Computed values

[PBE0] ordered Hf0.5Zr0.5O2 (Pc), yttrium–scandium defect pair (Y_Zr–Sc_Hf), long-range-ordered alloy (remark: the host may rearrange around Sc_Hf–Y_Zr(+2); the host may rearrange around Sc_Hf(+1); the host may rearrange around Y_Zr(+1)): E_bind (> 0 is attractive) for Sc_Hf (q = +1) + Y_Zr (q = +1) -> (Sc_Hf-Y_Zr) (q = +2) = 0.91 eV